Simulation summary

Within HISS, Hf-site Ga near the a-HfO$_2$/a-InGaZn$_4$O$_7$ interface (0.7 Å deep in the a-HfO$_2$ layer measured from interface 1, bonded to 5 O) (remark: one site in one model; a metastable level in HSE06; involves a charge at which the stack's own anions bond to each other; the same calculation in HSE06 missed its lab check) is found to have a trap energy E$_T$ − E$_V$ for the +1/0 transition, with respect to the a-InGaZn$_4$O$_7$ valence band of 2.09 eV.